DFT results

compound	space group	case	theory	remark	result
monoclinic PbSnSSe	P2<sub>1</sub>/m, No. 11	(010)-oriented surface, 6.3 Å thin film	LDA	doubtful: it includes the strain energy of another functional's geometry	surface energy 0.48 J/m²
triclinic CrRu<sub>5</sub>	P1, No. 1	-	PBEsol	-	mean density of states in a window of roughly ±0.4 eV centred on E<sub>F</sub> 0.908 states/eV per atom
tetragonal Zr<sub>2</sub>AuAg	P4/mmm, No. 123	-	HSE06	doubtful: it includes the strain energy of another functional's geometry	E<sub>form</sub> -0.19 eV atom⁻¹
hexagonal MoIr<sub>6</sub>Rh	P-6m2, No. 187	neutral antisite Rh on the Ir sublattice (site 1 of 2), supercell of 24 atoms	HSE12s	-	mean density of states in a window of roughly ±0.4 eV centred on E<sub>F</sub> 0.820 states/eV per atom
tetragonal AgZn<sub>2</sub>Ga	P4/mmm, No. 123	(110)-oriented surface, 9.6 Å thin film	r2SCAN	-	surface energy 0.44 J/m²
Hf2TiSe6	P-31m	sheet, 2 layers	r2SCAN+D3(BJ)	-	ionization energy 5.69 eV
monoclinic ZrTiTe<sub>4</sub>	P2/m, No. 10	Co atom occupying a Ti lattice site, 1 in every 4 substituted	optB86b-vdW	-	mean density of states in a window of roughly ±0.4 eV centred on E<sub>F</sub> 0.476 states/eV per atom
orthorhombic La<sub>3</sub>As<sub>2</sub>S	Immm, No. 71	(100)-oriented surface, 8.5 Å thin film	r2SCAN	-	E<sub>vac</sub> − E<sub>F</sub> 2.75 eV
MgCo<sub>3</sub>Al<sub>2</sub>	-	(110) surface slab, thickness of about 8 Å, with substitution of the outermost Al by In	PBEsol	-	E<sub>vac</sub> − E<sub>F</sub> 4.18 eV
trigonal SrFeO<sub>6</sub>I	P312, No. 149	-	HISS	not the ground state	total magnetic moment per atom 0.56 μ_B/atom
rhombohedral ScAsO<sub>3</sub>	R3m, No. 160	-	SOGGA11	-	direction-averaged hole mass m<sub>h</sub> (harmonic mean) 4.804 m0; G<sub>VRH</sub> 17.99 GPa; Young's modulus (Voigt–Reuss–Hill average) 49.40 GPa; elastic stiffness constant C<sub>11</sub> 143.6 GPa; elastic stiffness constant C<sub>12</sub> 72.69 GPa; elastic stiffness constant C<sub>13</sub> 34.10 GPa
monoclinic Ba<sub>6</sub>NO<sub>3</sub>F<sub>2</sub>	C2/m, No. 12	(010)-oriented surface, 5.9 Å thin film	r2SCAN+D3(BJ)-ATM	-	calculated bandgap 0.00 eV